Computed values

[RPBE//rev-vdW-DF2] reaction Ni(tmeda)Cl2* → NiCl2* + tmeda* on Ni(111), tmeda: tetramethylethylenediamine (remark: this method puts whole depositions too far uphill; may be bound too weakly, as this method favours another spin): reaction energy (each species adsorbed separately) = 0.11 eV
[RPBE//rev-vdW-DF2] formation of cyclo[CH2CH2CH2CHCH]* and H* from cyclo[CH2CH2CH2CH2CH]* on the RuAl(110) facet with Al/Ru termination (remark: not checked against measurements): reaction energy (each species adsorbed separately) = -0.39 eV